At the PBEsol on r2SCAN+rVV10 geometries level, a free-standing (100) film of 7 cation layers cut from tetragonal (P42/nmc) Hf0.5Zr0.5O2 (indexed on a 3.6 × 3.6 × 5.2 Å cell, Hf and Zr in alternate planes, bare) (remark: not checked against measurements; it may have no barrier to the lower form; only metastable) shows a surface energy (mean of both faces) of 1.57 J/m2.